Computed values

CsTe2O6 in Fd-3m, relaxed using the r2SCAN functional by DFT-PBEsol → ballistic-limit conductance per cross-sectional area, current crossing the (001) plane 0.0489 ×10¹⁵ S/m², ballistic-limit conductance per cross-sectional area, current crossing the (110) plane 0.0531 ×10¹⁵ S/m², ballistic-limit conductance per cross-sectional area, current crossing the (111) plane 0.0544 ×10¹⁵ S/m²
interstitial H in amorphous In-Ga-Zn oxide (In:Ga:Zn = 5:1:3), 168-atom sample no. 5 by HSE06 (relaxed in HSE06) (remark: a learned potential made the glass; not checked against measurements; the RPA puts such levels lower in energy) → level depth EC − ε(+1/-1) with each charge at its own most stable site (charge -1 limited to the hydride form) -1.31 eV, energy of the conduction band minimum relative to the (+1/-1) transition level, between each charge state's most favourable site -0.96 eV